First-principles data

alpha-lanthanum dicarbide by r2SCAN+rVV10 → surface energy of the most stable facet and termination 0.81 J m⁻², WF of the most easily formed facet in its most stable termination 2.27 eV
LaTiRh [P4/nmm] by r²SCAN → surface energy of the most stable facet and termination 0.73 J m⁻², WF of the most easily formed facet in its most stable termination 2.50 eV
YTi6Rh3 [Cmcm] by r²SCAN → surface energy of the most stable facet and termination 0.85 J m⁻², WF of the most easily formed facet in its most stable termination 2.91 eV
Zr3AuO [Cmcm] by r²SCAN → surface energy of the most stable facet and termination 1.57 J m⁻², WF of the most easily formed facet in its most stable termination 3.62 eV